Relaxed structures from a DFT study of these cases:
- Ti on Si's site with added H near the interface of HfO2/SiO2 on Si0.75Ge0.25(001) strained to Si
- Ti on Si's site near the interface of HfO2/SiO2 on Si0.75Ge0.25(001) strained to Si

They can include metastable forms and reference structures, such as a clean host or a free molecule. Learned potentials proposed many of the starting structures, and made any amorphous part.

A periodic cell (Ge22H5Hf33O130Si99Ti, net moment 1 μB), relaxed in r2SCAN:
290
Lattice="10.8885 0 0 0 10.8885 0 1.0626 -0.3853 38.1647" pbc="T T T"
O 2.855 2.778 0.069
O 8.326 8.145 0.119
Si 4.061 3.877 0.211
Si 9.489 9.283 0.192
Si 1.609 1.76 0.323
Si 2.015 7.071 0.287
Si 4.089 9.4 0.27
Si 7.22 6.991 0.397
Si 7.521 1.813 0.476
Si 9.163 3.583 0.476
Ge 2.848 0.069 1.531
Si 0.262 8.154 1.486
Si 8.533 0.064 1.626
Si 5.695 2.788 1.586
Si 3.087 5.52 1.629
Ge 5.606 8.194 1.624
Ge 8.324 5.401 1.724
Ge 0.085 2.768 1.76
Si 4.321 1.393 2.921
Si 9.831 6.805 2.949
Ge 1.578 4.225 2.989
Si 1.538 9.534 2.956
Ge 7.04 9.627 2.96
Si 6.93 4.098 3.114
Si 4.352 6.818 3.1
Si 9.785 1.303 3.166
Ge 2.962 2.752 4.342
Ge 8.428 8.175 4.336
Si 5.638 0.061 4.36
Si 8.359 2.724 4.409
Si 0.223 5.525 4.424
Si 2.928 8.213 4.357
Si 0.281 -0.034 4.457
Si 5.669 5.477 4.494
Si 7.004 1.379 5.75
Si 4.303 9.569 5.743
Si 1.621 1.379 5.778
Si 4.279 4.123 5.78
Si 9.746 4.109 5.753
Si 7.064 6.832 5.793
Si 1.587 6.869 5.751
Si 9.768 9.531 5.769
Ge 8.394 0.019 7.138
Ge 5.631 2.727 7.134
Si 0.238 2.751 7.109
Si 5.679 8.203 7.111
Si 2.985 0.052 7.156
Ge 2.929 5.505 7.163
Si 8.43 5.485 7.153
Ge 0.203 8.161 7.173
Si 9.812 1.388 8.504
Si 1.541 4.117 8.516
Ge 7.015 4.139 8.522
Si 4.345 6.87 8.525
Si 7.033 9.514 8.514
Ge 1.593 9.579 8.549
Si 4.307 1.383 8.573
Si 9.74 6.806 8.595
Si 5.716 -0.004 9.871
Si 11.088 0.024 9.94
Ge 8.431 2.736 9.893
Si 2.948 2.822 9.864
Si 5.653 5.515 9.909
Si 11.115 5.46 9.948
Si 8.38 8.194 9.94
Ge 2.991 8.204 9.979
Si 7.146 1.243 11.237
Si 1.622 1.414 11.17
Si 9.729 4.125 11.298
Si 4.294 4.186 11.28
Si 1.573 6.826 11.338
Si 7.008 6.838 11.292
Si 4.415 9.597 11.315
Si 9.727 9.543 11.36
Ge 3.095 0.205 12.601
Ge 11.067 2.647 12.554
Ti 5.575 2.513 12.681
Si 2.97 5.519 12.698
Ge 8.376 5.506 12.715
Si 11.143 8.22 12.711
Si 8.333 -0.055 12.806
Ge 5.685 8.175 12.762
H 5.807 4.246 13.001
Ge 1.587 4.039 13.897
Si 1.714 9.656 13.902
Si 9.758 1.295 14.055
Si 9.787 6.868 14.113
Si 6.963 4.155 14.201
Si 4.226 6.878 14.187
Ge 7.024 9.501 14.369
Si 4.352 1.281 14.459
Si 10.936 5.19 15.242
Si 0.522 0.18 15.331
Si 2.58 2.479 15.334
Si 8.709 2.941 15.322
Si 3.233 8.689 15.396
Si 5.848 5.799 15.498
Si 5.054 10.252 15.578
Si 8.268 7.848 15.653
O 9.798 4.096 15.781
O 1.414 1.45 15.858
O 7.051 6.804 15.957
H 0.798 5.769 16.375
O 2.992 3.36 16.632
O 8.149 2.203 16.666
O 11.16 10.187 16.698
O 2.409 8.552 16.844
O 5.106 5.427 16.902
H 5.363 10.547 17.007
O 8.906 8.109 17.149
Si 1.248 9.331 17.695
O 6.434 3.535 18.067
Si 7.83 2.717 18.17
Si 2.558 3.408 18.184
O 10 5.92 18.172
O 1.033 3.988 18.301
Si 5.293 4.658 18.303
Si 9.76 7.508 18.397
O 11.192 8.26 18.455
O 9.189 3.48 18.665
O 2.67 1.923 18.788
O 3.804 4.245 18.836
Si 10.46 4.506 18.84
O 1.97 10.274 18.797
O 7.443 1.486 19.119
O 5.948 5.576 19.467
Si 2.048 0.744 19.683
O 8.96 7.731 19.818
O 11.424 1.237 20.041
O 6.641 10.064 20.146
Si 7.507 0.54 20.415
O 10.674 4.763 20.409
O 9.098 0.241 20.619
O 2.898 0.541 21.038
Si 6.368 5.18 20.983
Si 10.369 1.014 21.22
O 7.805 4.513 21.26
Si 9.166 7.982 21.411
Hf 5.977 8.79 21.476
O 5.26 4.147 21.599
O 6.365 6.652 21.688
O 7.04 1.213 21.8
O 3.225 5.743 21.828
O 10.341 8.942 21.762
Hf 9.684 4.447 22.017
O 4.128 8.215 22.048
O 10.019 2.404 22.058
O 7.828 8.569 22.237
O 2.829 3.124 22.323
O 9.293 6.572 22.263
O 1.528 7.685 22.314
Si 3.863 4.35 22.353
O 11.03 0.268 22.501
Si 2.991 7.171 22.535
O 5.368 10.267 22.737
Hf 3.126 1.016 22.946
O 11.27 4.802 23.317
Hf 0.673 9.22 23.293
Hf 7.557 6.629 23.513
O 2.565 9.94 23.456
Hf 6.558 0.839 23.691
O 4.88 1.943 23.743
O 1.573 1.798 23.899
O 3.817 4.582 24.011
O 6.448 4.993 23.982
Hf 10.417 1.524 24.122
O 8.838 4.854 24.126
O 8.39 1.971 24.161
O 3.324 7.191 24.21
O 5.855 7.603 24.216
Hf 1.824 3.813 24.339
Hf 4.418 9.181 24.291
O 11.445 7.815 24.827
Hf 10.411 6.022 24.901
O 10.615 10.587 24.897
O 8.714 7.445 24.959
O 6.204 10.135 25.049
Hf 5.016 5.905 25.147
O 3.699 0.319 25.219
Hf 7.481 3.592 25.176
O 10.981 3.056 25.422
O 1.36 5.465 25.634
O 6.562 1.658 25.702
Hf 4.521 2.183 25.878
O 2.698 2.996 26.063
O 5.566 3.994 26.093
Hf 2.138 7.302 26.174
O 3.697 8.757 26.194
O 6.684 6.253 26.483
O 3.74 6.008 26.671
O 8.584 9.757 26.687
O 9.772 5.981 26.775
Hf 6.799 -0.259 26.915
O 1.437 0.759 27.01
Hf 8.279 7.574 26.951
O 1.263 9.105 27.031
Hf 10.503 10.404 26.952
O 7.978 3.741 27.066
Hf 3.002 10.459 27.066
O 9.907 1.437 27.193
Hf 0.922 2.699 27.32
O 4.674 0.876 27.511
O 6.475 8.8 27.713
Hf 6.493 4.901 28.054
O 1.928 6.889 28.234
O 9.955 7.933 28.183
O 7.249 1.119 28.347
O 10.373 3.898 28.361
Hf 8.86 2.48 28.536
O 2.224 3.777 28.48
O 4.888 3.656 28.619
Hf 3.363 5.457 28.655
O 8.005 6.158 28.711
Hf 9.938 5.839 28.913
O 5.208 6.374 29.007
O 2.754 9.706 29.026
O 10.603 10.32 29.035
Hf 0.818 8.497 29.138
Hf 5.583 1.866 29.361
O 0.911 1.852 29.505
Hf 5.751 8.313 29.547
O 7.284 3.455 29.561
O 5.395 10.468 29.816
O 3.714 1.491 30.053
O 11.054 6.922 30.273
O 9.263 1.866 30.43
Hf 2.344 2.954 30.359
O 2.891 5.097 30.541
O 7.37 8.192 30.521
Hf 10.886 0.476 30.744
Hf 3.592 10.347 30.677
O 9.524 4.653 30.891
O 4.387 8.454 31.044
O 0.906 9.347 31.045
O 5.838 2.489 31.392
Hf 7.915 3.229 31.551
O 1.934 0.842 31.758
O 1.04 3.671 31.809
Si 10.562 4.489 32.11
Si 7.698 8.391 32.091
O 3.488 3.364 32.228
O 7.06 4.917 32.222
Hf 11.151 7.853 32.297
O 9.867 0.08 32.434
O 2.379 7.196 32.415
O 9.158 7.83 32.359
O 7.448 9.939 32.463
Hf 2.499 5.168 32.617
Si 4.82 2.585 32.667
O 7.79 1.692 32.785
O 11.22 5.797 32.779
O 6.485 7.578 32.906
O 3.199 9.822 32.854
O 4.251 1.1 33.037
Si 8.393 0.232 33.075
Si 2.737 0.46 33.146
O 4.711 5.928 33.095
Hf 4.041 7.935 33.114
O 9.739 3.572 33.207
Si 6.361 5.924 33.24
O 5.435 3.305 33.995
O 11.191 8.711 34.084
O 1.915 0.768 34.464
O 2.426 5.177 34.578
O 8.248 0.047 34.698
O 7.177 5.827 34.651
Si 9.967 3.422 34.868
O 3.403 7.593 34.97
O 11.497 2.874 35.2
O 8.778 2.491 35.408
O 9.628 4.902 35.409
O 9.251 7.46 35.388
O 3.479 2.535 35.471
Si 5.107 2.789 35.524
Si 10.75 8.128 35.514
Si 1.947 1.955 35.579
Si 8.481 6.05 35.607
Si 2.428 6.431 35.597
Si 7.795 1.224 35.708
O 6.183 1.554 35.665
O 11.809 6.962 35.878
O 5.444 3.793 36.766
O 10.815 9.209 36.757
O 1.857 1.271 37.045
O 2.845 5.862 37.064
O 7.872 5.979 37.11
O 8.127 0.759 37.209
H 5.806 9.585 37.227
H 10.73 3.636 37.325
O 4.039 7.915 37.957

A periodic cell (Ge22H5Hf33O130Si99Ti, charge +1), relaxed in r2SCAN:
290
Lattice="10.8885 0 0 0 10.8885 0 1.0626 -0.3853 38.1647" pbc="T T T"
O 2.832 2.773 0.102
O 8.3 8.144 0.148
Si 4.042 3.867 0.214
Si 9.471 9.274 0.191
Si 1.585 1.752 0.32
Si 1.992 7.057 0.281
Si 4.062 9.394 0.271
Si 7.199 6.981 0.392
Si 7.501 1.804 0.472
Si 9.138 3.577 0.477
Ge 2.818 0.06 1.534
Si 0.236 8.136 1.488
Si 8.511 0.056 1.627
Si 5.671 2.774 1.592
Si 3.064 5.51 1.632
Ge 5.578 8.18 1.62
Ge 8.293 5.39 1.728
Ge 0.056 2.754 1.76
Si 4.287 1.381 2.921
Si 9.799 6.792 2.948
Ge 1.546 4.215 2.982
Si 1.507 9.521 2.955
Ge 7.008 9.619 2.952
Si 6.902 4.089 3.119
Si 4.325 6.809 3.103
Si 9.755 1.296 3.17
Ge 2.922 2.74 4.341
Ge 8.388 8.163 4.331
Si 5.599 0.046 4.357
Si 8.328 2.714 4.416
Si 0.187 5.506 4.422
Si 2.896 8.201 4.358
Si 5.638 5.467 4.502
Si 0.248 10.84 4.459
Si 6.959 1.366 5.742
Si 1.547 6.854 5.741
Si 4.272 9.554 5.747
Si 1.581 1.37 5.783
Si 4.242 4.105 5.777
Si 9.712 4.101 5.761
Si 7.034 6.823 5.801
Si 9.727 9.515 5.761
Ge 8.349 0.012 7.124
Ge 5.609 2.729 7.142
Si 11.069 2.719 7.127
Si 5.63 8.182 7.128
Si 2.938 0.028 7.157
Ge 2.898 5.493 7.152
Si 8.395 5.473 7.164
Ge 11.045 8.138 7.163
Si 9.723 1.375 8.52
Si 1.472 4.137 8.495
Ge 6.99 4.13 8.542
Si 4.306 6.833 8.536
Si 7.03 9.475 8.506
Ge 1.54 9.559 8.531
Si 4.278 1.363 8.554
Si 9.705 6.795 8.6
Si 2.886 2.839 9.846
Si 5.73 -0.034 9.889
Si 11.005 -0.016 9.9
Ge 8.336 2.691 9.943
Si 5.599 5.469 9.931
Ge 2.927 8.172 9.948
Si 11.063 5.442 9.97
Si 8.341 8.165 9.969
Si 1.505 1.399 11.114
Si 9.668 4.1 11.307
Si 1.548 6.795 11.342
Si 6.949 6.814 11.31
Si 4.354 9.54 11.293
Si 6.987 1.38 11.423
Si 4.332 4.116 11.369
Si 9.665 9.549 11.373
Ti 4.517 1.603 11.484
Ge 2.822 0.025 12.576
Ge 11.055 2.675 12.573
Si 2.989 5.524 12.703
Ge 8.298 5.453 12.726
Si 11.042 8.138 12.691
Si 8.316 0.006 12.819
Ge 5.682 8.202 12.787
H 6.176 3.214 13.696
Ge 1.599 4.063 13.9
Si 1.581 9.507 13.939
Si 4.371 1.358 14.004
Si 9.774 1.328 14.092
Si 9.719 6.806 14.118
Si 4.246 6.886 14.201
Si 7.083 4.182 14.37
Ge 7.043 9.553 14.381
Si 2.7 2.479 15.224
Si 0.548 0.175 15.337
Si 10.982 5.213 15.274
Si 8.799 2.978 15.428
Si 3.267 8.736 15.38
Si 5.015 10.422 15.374
Si 5.854 5.816 15.542
O 1.611 1.353 15.708
Si 8.266 7.869 15.671
O 9.953 4.064 15.89
O 7.002 6.893 15.976
H 0.881 5.88 16.331
O 3.098 3.278 16.576
O 8.268 2.154 16.731
O 11.215 10.252 16.743
H 5.208 0.008 16.774
O 2.479 8.638 16.838
O 5.086 5.466 16.929
O 8.957 8.095 17.137
Si 1.298 9.358 17.723
O 6.526 3.592 17.968
Si 2.621 3.354 18.129
Si 7.884 2.731 18.204
O 1.102 3.968 18.239
O 10.073 5.905 18.151
Si 5.338 4.648 18.299
Si 9.818 7.489 18.39
O 11.249 8.242 18.41
O 2.699 1.868 18.727
O 9.25 3.481 18.695
O 3.864 4.172 18.804
Si 10.541 4.492 18.831
O 1.996 10.248 18.869
O 7.403 1.56 19.179
O 5.978 5.55 19.472
Si 2.095 0.749 19.71
O 9.018 7.72 19.801
O 0.594 1.272 20.061
O 6.677 10.082 20.149
Si 7.539 0.556 20.433
O 10.768 4.757 20.394
O 9.143 0.282 20.559
O 2.963 0.573 21.05
Si 6.411 5.183 20.994
Si 10.4 1.037 21.216
O 7.856 4.527 21.251
Si 9.215 7.99 21.398
Hf 6.014 8.809 21.49
O 5.305 4.15 21.613
O 6.406 6.664 21.677
O 10.393 8.954 21.724
O 7.11 1.197 21.84
O 3.273 5.752 21.825
Hf 9.743 4.468 22.002
O 4.163 8.227 22.033
O 10.046 2.423 22.056
O 7.879 8.578 22.221
O 2.872 3.134 22.336
O 9.342 6.584 22.252
O 1.565 7.691 22.309
Si 3.906 4.361 22.364
O 11.032 0.274 22.5
Si 3.03 7.181 22.529
O 5.398 10.282 22.75
Hf 3.172 1.031 22.97
O 11.313 4.814 23.312
Hf 0.706 9.227 23.283
Hf 7.599 6.64 23.505
O 2.593 9.95 23.452
Hf 6.594 0.843 23.724
O 4.924 1.961 23.761
O 1.6 1.805 23.893
O 3.852 4.6 24.019
O 6.487 5.011 23.982
Hf 10.445 1.532 24.125
O 8.878 4.861 24.112
O 8.422 1.981 24.177
O 3.362 7.206 24.205
O 5.894 7.619 24.2
Hf 1.86 3.821 24.341
Hf 4.447 9.19 24.296
O 11.477 7.821 24.818
Hf 10.444 6.027 24.902
O 10.646 10.593 24.896
O 8.747 7.451 24.956
Hf 5.053 5.923 25.146
O 6.229 10.139 25.066
O 3.726 0.334 25.216
Hf 7.518 3.605 25.176
O 11.011 3.069 25.42
O 1.393 5.474 25.635
O 6.597 1.665 25.724
Hf 4.558 2.198 25.897
O 2.729 3.002 26.063
O 5.602 4.009 26.089
Hf 2.167 7.311 26.172
O 3.726 8.767 26.195
O 6.711 6.265 26.484
O 3.772 6.02 26.67
O 8.611 9.761 26.69
O 9.8 5.985 26.774
Hf 6.826 -0.258 26.932
Hf 10.529 10.413 26.949
O 1.462 0.768 27.009
Hf 8.307 7.58 26.951
O 1.287 9.11 27.029
O 8.007 3.75 27.07
Hf 3.026 10.468 27.066
O 9.931 1.446 27.192
Hf 0.944 2.707 27.317
O 4.7 0.875 27.517
O 6.506 8.798 27.723
Hf 6.516 4.905 28.05
O 1.951 6.893 28.232
O 9.98 7.933 28.186
O 7.276 1.118 28.363
O 10.398 3.902 28.366
Hf 8.883 2.485 28.538
O 2.248 3.777 28.48
O 4.911 3.647 28.601
Hf 3.382 5.46 28.65
O 8.029 6.16 28.71
Hf 9.961 5.843 28.912
O 5.229 6.37 29.01
O 2.774 9.71 29.025
O 10.625 10.324 29.034
Hf 0.84 8.501 29.137
Hf 5.604 1.868 29.363
O 0.928 1.854 29.508
Hf 5.77 8.309 29.549
O 7.301 3.457 29.563
O 5.413 10.464 29.817
O 3.735 1.493 30.06
O 11.073 6.926 30.279
O 9.281 1.871 30.437
Hf 2.36 2.954 30.358
O 2.912 5.099 30.54
O 7.386 8.186 30.529
Hf 10.902 0.478 30.742
Hf 3.611 10.347 30.676
O 9.536 4.656 30.896
O 4.403 8.452 31.049
O 0.923 9.35 31.047
O 5.853 2.491 31.398
Hf 7.93 3.23 31.549
O 1.95 0.845 31.761
O 1.055 3.678 31.808
Si 10.576 4.492 32.111
Si 7.709 8.392 32.096
O 3.5 3.366 32.232
O 7.073 4.915 32.229
Hf 11.161 7.855 32.291
O 9.881 0.077 32.435
O 2.389 7.2 32.419
O 9.169 7.831 32.373
O 7.457 9.94 32.466
Hf 2.511 5.172 32.608
Si 4.831 2.588 32.669
O 7.807 1.696 32.794
O 11.231 5.8 32.783
O 6.496 7.578 32.913
O 3.216 9.825 32.861
Si 8.406 0.232 33.072
Si 2.75 0.462 33.146
O 4.263 1.108 33.055
O 4.719 5.928 33.096
Hf 4.053 7.938 33.111
O 9.755 3.572 33.212
Si 6.369 5.925 33.238
O 5.438 3.31 34.004
O 11.202 8.705 34.091
O 1.922 0.768 34.464
O 2.429 5.17 34.577
O 8.259 0.046 34.7
O 7.178 5.823 34.656
Si 9.971 3.42 34.867
O 3.413 7.587 34.978
O 11.498 2.873 35.217
O 8.783 2.493 35.422
O 9.633 4.897 35.42
O 9.256 7.454 35.405
O 3.481 2.53 35.495
Si 5.107 2.785 35.523
Si 10.757 8.12 35.513
Si 1.947 1.952 35.576
Si 8.484 6.044 35.603
Si 2.433 6.425 35.589
Si 7.799 1.224 35.699
O 6.186 1.554 35.672
O 11.819 6.962 35.898
O 5.436 3.78 36.782
O 10.805 9.199 36.768
O 1.845 1.263 37.046
O 2.844 5.846 37.064
O 7.867 5.968 37.111
O 8.118 0.753 37.209
H 5.781 9.585 37.235
H 10.715 3.643 37.337
O 4.005 7.915 37.974

A periodic cell (Ge22H5Hf33O130Si99Ti, charge +1), relaxed in r2SCAN:
290
Lattice="10.8885 0 0 0 10.8885 0 1.0626 -0.3853 38.1647" pbc="T T T"
O 2.803 2.786 0.107
Si 4.015 3.876 0.222
O 8.266 8.162 0.151
Si 9.443 9.286 0.196
Si 1.557 1.763 0.326
Si 1.961 7.066 0.287
Si 4.026 9.405 0.282
Si 7.17 6.995 0.397
Si 7.47 1.822 0.483
Si 9.107 3.592 0.488
Ge 2.783 0.072 1.546
Si 0.204 8.149 1.497
Si 8.479 0.07 1.634
Si 5.64 2.792 1.611
Si 3.035 5.522 1.64
Ge 5.545 8.191 1.628
Ge 8.259 5.404 1.739
Ge 10.915 2.766 1.767
Si 4.25 1.392 2.932
Ge 1.516 4.228 2.994
Si 9.762 6.809 2.959
Si 1.47 9.538 2.973
Ge 6.97 9.639 2.96
Si 6.866 4.115 3.143
Si 4.29 6.824 3.114
Si 9.719 1.314 3.18
Ge 8.349 8.182 4.338
Si 5.563 0.065 4.373
Ge 2.885 2.747 4.354
Si 8.29 2.731 4.432
Si 0.152 5.524 4.428
Si 2.865 8.219 4.371
Si 0.206 -0.029 4.477
Si 5.601 5.498 4.531
Si 1.515 6.869 5.748
Si 1.538 1.385 5.807
Si 6.923 1.384 5.765
Si 4.218 4.102 5.786
Si 9.673 4.123 5.772
Si 6.982 6.883 5.834
Si 9.681 9.531 5.775
Si 4.224 9.583 5.768
Si 11.031 2.758 7.145
Ge 2.837 5.463 7.141
Ge 8.276 -0.008 7.15
Si 2.916 0.068 7.183
Ge 5.559 2.718 7.178
Si 8.373 5.534 7.163
Ge 11.023 8.169 7.164
Si 5.607 8.268 7.187
Si 9.702 1.341 8.494
Si 1.468 4.105 8.545
Ge 6.98 4.162 8.517
Si 4.218 6.864 8.473
Ge 1.504 9.588 8.546
Si 4.245 1.367 8.63
Si 9.674 6.842 8.606
Si 6.925 9.603 8.658
Si 10.966 0.006 9.943
Ge 8.262 2.57 9.947
Si 2.881 2.804 9.887
Si 5.535 5.527 9.883
Si 11.024 5.459 9.937
Ge 2.867 8.14 9.94
Si 8.303 8.207 9.965
Si 5.6 0.082 10.092
Si 1.52 1.378 11.145
Si 4.269 4.095 11.31
Si 9.669 4.073 11.251
Si 1.471 6.801 11.327
Si 6.916 6.838 11.299
Si 4.277 9.484 11.271
Si 9.552 9.616 11.405
Ti 6.788 3.786 11.477
Si 6.317 1.328 12.056
Ge 2.887 0.02 12.507
Ge 11.021 2.636 12.556
Si 2.951 5.525 12.655
Ge 8.385 5.527 12.717
Si 11.005 8.197 12.668
Ge 5.634 8.186 12.789
Si 8.165 0.024 12.929
H 6.392 3.193 13.32
Si 4.519 1.13 13.857
Ge 1.627 3.998 13.853
Si 1.613 9.495 13.884
Si 9.788 1.274 14.099
Si 9.798 6.822 14.142
Si 4.203 6.844 14.182
Si 7.117 4.164 14.291
Ge 7.026 9.447 14.454
Si 2.855 2.419 15.097
Si 11.029 5.154 15.248
Si 0.627 0.134 15.295
Si 8.828 2.926 15.387
Si 3.224 8.67 15.371
Si 4.992 10.305 15.415
O 1.796 1.252 15.548
Si 5.807 5.746 15.483
Si 8.249 7.77 15.683
O 9.93 4.066 15.848
O 7.051 6.699 15.941
H 0.9 5.841 16.314
O 3.164 3.191 16.498
O 8.249 2.148 16.692
H 5.149 -0.058 16.802
O 2.449 8.572 16.836
O 11.277 10.304 16.752
O 5.076 5.379 16.879
O 8.925 8.012 17.147
Si 1.302 9.341 17.72
Si 2.648 3.277 18.045
O 6.555 3.574 17.97
Si 7.907 2.703 18.183
O 1.132 3.911 18.164
O 10.12 5.867 18.151
Si 5.342 4.603 18.274
Si 9.821 7.442 18.392
O 11.218 8.247 18.393
O 2.697 1.796 18.653
O 9.289 3.434 18.653
O 3.871 4.096 18.754
Si 10.585 4.438 18.8
O 2.018 10.187 18.89
O 7.434 1.523 19.15
O 5.948 5.529 19.447
Si 2.11 0.712 19.689
O 9.022 7.67 19.801
O 0.611 1.245 20.043
O 6.693 10.058 20.138
Si 7.554 0.533 20.419
O 10.809 4.68 20.368
O 9.158 0.257 20.552
O 2.987 0.575 21.027
Si 6.415 5.164 20.964
Si 10.417 1.015 21.201
O 7.869 4.513 21.201
Si 9.223 7.963 21.393
Hf 6.022 8.788 21.479
O 5.316 4.132 21.6
O 6.416 6.642 21.652
O 10.396 8.933 21.715
O 7.117 1.182 21.82
O 3.284 5.736 21.813
O 10.053 2.399 22.04
Hf 9.756 4.446 21.973
O 4.17 8.21 22.016
O 9.356 6.556 22.244
O 7.886 8.551 22.213
O 2.88 3.122 22.324
O 1.573 7.674 22.295
Si 3.917 4.345 22.353
O 11.052 0.257 22.485
Si 3.038 7.165 22.516
O 5.412 10.262 22.737
Hf 3.177 1.02 22.953
O 11.314 4.792 23.294
Hf 0.715 9.211 23.27
O 2.603 9.936 23.433
Hf 7.601 6.617 23.491
Hf 6.601 0.828 23.707
O 4.928 1.943 23.745
O 1.606 1.794 23.881
O 3.859 4.584 24.008
O 6.488 4.993 23.973
Hf 10.452 1.518 24.109
O 8.88 4.838 24.095
O 8.427 1.963 24.164
O 3.367 7.193 24.192
O 5.898 7.602 24.182
Hf 1.865 3.808 24.329
Hf 4.452 9.177 24.285
O 11.477 7.807 24.804
Hf 10.443 6.011 24.886
O 8.745 7.431 24.942
O 10.652 10.583 24.885
Hf 5.055 5.91 25.139
O 6.229 10.128 25.056
O 3.726 0.322 25.206
Hf 7.521 3.588 25.167
O 11.014 3.053 25.408
O 1.394 5.461 25.617
O 6.599 1.653 25.709
Hf 4.558 2.185 25.883
O 2.73 2.99 26.053
O 5.603 3.997 26.082
Hf 2.166 7.298 26.163
O 3.724 8.755 26.182
O 6.708 6.258 26.476
O 3.77 6.007 26.66
O 8.613 9.75 26.676
O 9.802 5.975 26.76
Hf 6.83 -0.266 26.922
Hf 8.309 7.568 26.939
Hf 10.53 10.404 26.941
O 1.463 0.758 27.003
O 1.287 9.101 27.019
O 8.006 3.741 27.061
Hf 3.027 10.457 27.056
O 9.93 1.436 27.187
Hf 0.943 2.697 27.309
O 4.698 0.87 27.507
O 6.505 8.795 27.718
Hf 6.515 4.897 28.043
O 1.947 6.881 28.221
O 9.981 7.924 28.174
O 7.271 1.113 28.354
O 10.396 3.894 28.358
Hf 8.882 2.477 28.533
O 2.246 3.767 28.473
O 4.909 3.646 28.599
Hf 3.383 5.45 28.644
O 8.031 6.153 28.699
Hf 9.962 5.836 28.903
O 5.227 6.367 29.003
O 2.775 9.7 29.017
O 10.624 10.315 29.025
Hf 0.839 8.494 29.129
Hf 5.599 1.861 29.359
O 0.921 1.847 29.503
Hf 5.764 8.308 29.544
O 7.298 3.45 29.557
O 5.407 10.465 29.815
O 3.728 1.491 30.053
O 11.069 6.923 30.272
O 9.275 1.864 30.431
Hf 2.351 2.95 30.355
O 2.901 5.097 30.532
O 7.378 8.187 30.525
Hf 10.895 0.471 30.738
Hf 3.603 10.345 30.671
O 9.531 4.651 30.89
O 4.398 8.452 31.047
O 0.921 9.347 31.04
O 5.847 2.489 31.396
Hf 7.924 3.228 31.546
O 1.942 0.845 31.757
O 1.048 3.676 31.807
Si 10.569 4.492 32.108
Si 7.703 8.389 32.094
O 3.494 3.367 32.225
O 7.065 4.912 32.227
Hf 11.155 7.855 32.289
O 9.875 0.074 32.433
O 2.383 7.201 32.416
O 9.163 7.827 32.364
O 7.453 9.937 32.47
Hf 2.505 5.172 32.606
Si 4.824 2.588 32.667
O 7.802 1.694 32.789
O 11.225 5.801 32.778
O 6.489 7.575 32.909
O 3.207 9.826 32.858
Si 8.401 0.231 33.075
Si 2.741 0.464 33.144
O 4.254 1.109 33.053
O 4.71 5.928 33.091
Hf 4.045 7.939 33.111
O 9.745 3.577 33.21
Si 6.359 5.923 33.235
O 5.423 3.314 34.004
O 11.186 8.708 34.088
O 1.911 0.772 34.461
O 2.418 5.175 34.575
O 8.25 0.053 34.703
O 7.164 5.823 34.656
Si 9.958 3.426 34.867
O 3.403 7.589 34.976
O 11.483 2.877 35.218
O 8.768 2.499 35.419
O 9.618 4.903 35.42
O 9.24 7.458 35.404
O 3.466 2.533 35.495
Si 5.091 2.789 35.524
Si 10.741 8.125 35.513
Si 1.932 1.954 35.577
Si 8.468 6.048 35.605
Si 2.42 6.429 35.589
Si 7.784 1.231 35.701
O 6.171 1.558 35.667
O 11.805 6.967 35.892
O 5.417 3.781 36.787
O 10.786 9.202 36.77
O 1.825 1.268 37.047
O 2.823 5.854 37.068
O 7.85 5.977 37.113
O 8.094 0.771 37.216
H 5.746 9.6 37.248
H 10.682 3.66 37.347
O 3.969 7.928 37.98
